PBEsol predicts that AgRu(112̄0) (space group R3̄m) (thickness t = 9.5 Å) has a density of states within about 0.2 eV of the Fermi level of 1.401 states/eV per atom.

r²SCAN+D3(BJ)-ATM predicts that CaZnSn(110) (space group F4̄3m) (thickness t = 4.7 Å) (remark: doubtful) has a density of states within about 0.2 eV of the Fermi level of 0.378 states/eV per atom.

optB88-vdW predicts that HfTi₄C₅ (space group I4/mmm) has a density of states within about 0.2 eV of the Fermi level of 0.146 states/eV per atom.

r2SCAN predicts that NpOs₂Si₂(100) (space group I4/mmm) (thickness t = 6.2 Å) (remark: doubtful: the cell isn't fully relaxed) has a density of states within about 0.2 eV of the Fermi level of 0.785 states/eV per atom, a spin polarisation near the Fermi level of 27.55 % and a largest spin moment on one atom of 3.779 μB.

r2SCAN predicts that LaV₆Sn₆(101̄1) (space group P6/mmm) (thickness t = 8.4 Å) has a density of states within about 0.2 eV of the Fermi level of 0.678 states/eV per atom.

MS-B86bl predicts that Ti₂PtCuAl₂(112̄0) (space group P6̄m2) (thickness t = 6.5 Å) has a density of states within about 0.2 eV of the Fermi level of 0.986 states/eV per atom.

HSE06 predicts that Rh₈Cu(100) (space group I4/mmm) (thickness t = 8.0 Å) has a density of states within about 0.2 eV of the Fermi level of 0.780 states/eV per atom.

PBEsol gives a (100) film of Ti2In5 (about 10 Å thick, with Zn for the outermost In) (remark: doubtful) a density of states within about 0.2 eV of the Fermi level of 0.960 states/eV per atom.